The V_S-Ta_W associate in tungstenite (tungsten disulfide) (P6_3/mmc) (2H polytype, at the measured lattice, charge -1, atom: S with 2 W at 2.38 Å and 1 Ta at 2.41 Å, 2.4 Å from the defect) was studied in r2SCAN, where its ground-state Bader charge of S equals -0.76 e and its Bader charge difference Δq of S (defective minus pristine crystal) equals -0.08 e.
Within r2SCAN, S_i in trimolybdenum silicide (Mo3Si) (Pm-3n) (other low-energy S position, 1 Si + 4 Mo coordination, distance to nearest ideal Si site 1.33 Å) is found to have a Bader charge on S of -1.45 e and a QTAIM atomic basin volume of S of 14.3 Å^3.
Within r2SCAN, an extra S atom in amorphous Ti35Al15N50 (in one cell, at the highest saddle of the easiest endless path, with nearby atoms Al 2.25, Al 2.33, Ti 2.34, Ti 2.58, Ti 2.79 Å away) (remark: a learned potential made the glass) is found to have a S Bader charge of -1.51 e, an approximate partial molar volume of sulfur (per atom) of 18.2 Å^3, a change in total magnetic moment of the supercell when S is added of -0.36 Bohr magnetons and a largest single-atom displacement in the host matrix (species: N) of 2.39 angstrom.
one additional S atom incorporated in an amorphous WSi2 matrix (in one cell, at the highest saddle of the easiest endless path, with nearby atoms Si 2.17, W 2.36, W 2.37, Si 2.45, W 2.78 Å away) was studied in r2SCAN (remark: a learned potential made the glass), where its S Bader charge equals -1.21 e, its approximate partial molar volume of sulfur (per atom) equals 22.2 Å^3 and its largest single-atom displacement in the host matrix (species: Si) equals 1.51 angstrom.